Computed values

| compound | system | functional | remark | oxygen-17 quadrupolar coupling C_Q [MHz] | asymmetry parameter η of the electric field gradient tensor |
|---|---|---|---|---|---|
| amorphous InGaZnO4 of low density (5.53 g/cm³) | O atom (bonded to 1 In, 1 Ga and 1 Zn; 3.76 Å from the defect) at an O vacancy (charge +2; the missing O was bonded to 3 In and 1 Ga; nearest metals Ga at 2.1 Å, In at 2.4 Å, In at 2.4 Å, In at 2.6 Å and In at 3.1 Å) | r²SCAN | such values missed their lab check; a learned potential made the glass | 4.04 | 0.34 |